Calculated properties

Ir growth on Ir(111) by thermal ALD with Ir(Me-amd)(CO)2–O2–CH3OH cycles, doses: 10 Pa for 2 s then 100 Pa for 10 s then 100 Pa for 10 s, with 5 s purges, Me-amd: N,N'-dimethylacetamidinate by a mean-field microkinetic model on optB88-vdW//rev-vdW-DF2 (worse than guessing on published processes) (remark: this model missed its lab check; the model has no sink for the precursor's carbon, so any that stays limits growth; no growth of Ir, with solid C favoured; that may be false, as this functional puts deposition too far uphill; not yet steady) => net Ir growth per cycle (100 °C) 0.057 atoms/nm²